Formula  Space group  System  Method  Remark  Result
clean Ta(110)  -  ordered monolayer of the thiol C12H10S (R-SH → RS* + ½ H2, R = biphenyl-4-yl), surface density 4.35 molecules per nm², 2 in each cell  r2SCAN+rVV10 on rev-vdW-DF2 geometries  not checked against measurements  reaction energy per molecule relative to the uncoated surface and gas-phase molecules (negative = favorable) -3.69 eV; φ (uncoated substrate) 5.00 eV
aqueous cleavage of the Si-O bond of Si(OH)3-OSO2OH (a cluster model of SiO2 in sulfuric acid) by OH⁻ with N(CH3)4⁺  -  with 3 extra water molecules treated explicitly, 1 mol L⁻¹ preassembled etchant, via an associative pathway  LC-ωPBE-D3(BJ)/SMD//B3LYP-D4  this method missed its lab check; rough, as its top isn't a saddle  activation free energy at 25 °C (largest rise from the reactants or any earlier minimum) 41.3 kJ/mol; log10 of the pseudo-first-order Eyring rate constant per bond in s⁻¹ at 25 °C and 1 mol/L preassociated etchant 5.6
β-silicon nitride  P63/m  Hg-for-Si substitution (Hg_Si), charge 0, spin 1, about Cs symmetry, nucleus: Si with 4 N at 1.71 to 1.74 Å, 4.19 Å from the atom with the most spin, mean of 2 alike  DD-PBE0 on HSE06 geometries  -  site spin magnetisation (Voronoi-cell integration) -0.001 electrons
monoclinic ZrO2  P21/c  Al on Zr's site next to interstitial H, charge -1, spin 1/2, about C1 symmetry, nucleus: Al with 6 O at 1.88 to 2.10 Å, part of the defect, 4.25 Å from the atom with the most spin  DD-PBE0 on HSE06 geometries  this charge is never the stable one  aluminum-27 nuclear quadrupole coupling eQV_zz/h 5.69 MHz; site spin magnetisation (Voronoi-cell integration) 0.000 electrons
gas-phase protolysis MoHCp2I + HI → MoCp2I2 + H2  -  -  ωB97M-V//ωB97X-D3(BJ)  -  Eckart tunneling correction factor for the highest transition state at 100 °C 1.1; Eckart tunneling correction factor for the highest transition state at 200 °C 1.1; Eckart tunneling correction factor for the highest transition state at 300 °C 1.1; Eckart tunneling correction factor for the highest transition state at 400 °C 1
zinc-blende gallium arsenide  -  N–Se defect pair (N_As–Se_As), charge 0, spin 1/2, about Cs symmetry, nucleus: Ga with 1 N at 2.04 Å, 2 As at 2.50 Å and 1 Se at 2.70 Å, with the most spin  DD-PBE0 on HSE06 geometries  this charge is never the stable one; the cell is far too small for this state  site spin magnetisation (Voronoi-cell integration) 0.080 electrons
Pd2Si  P-62m  interstitial Ag  r2SCAN  not checked against measurements  solution energy of Ag relative to bulk Ag 0.88 eV
NH2O⁻-induced splitting of GeH(SiH3)(OH)-SiH3 (SiGe model cluster) at its Ge–Si bond under aqueous conditions  -  3 additional explicit water molecules, 1 M etchant, direct pathway without adduct formation  r2SCAN-D4/SMD//B3LYP-D4  this method missed its lab check; no saddle was found, so a constrained structure stands in for it  Gibbs free energy change from the isolated reactants to the first transition state, where the germanium–oxygen bond forms and the germanium–silicon bond breaks, at 25 °C 89.6 kJ/mol